Simulation summary

With r²SCAN ΔSCF on r²SCAN+rVV10 geometries, we obtain for an S atom (in CH3O3S, which has no bond to the surface; bonded to 3 O and C; accepting an H bond from O) of reacted MeSO3H (split into CH3O3S (with no bond to the surface) and H (on O)) on TiN(111), with a full layer of O in the places of the next N, and H on one O in three (coverage 1.08 per nm²) (remark: not checked against measurements; an idealized termination; other products may be lower) an initial-state part of the S 2p3/2 shift (relative to S bonded to 3 O and C in gaseous MeSO3H, after adding the adsorbate-free surface's work function) of -1.30 eV.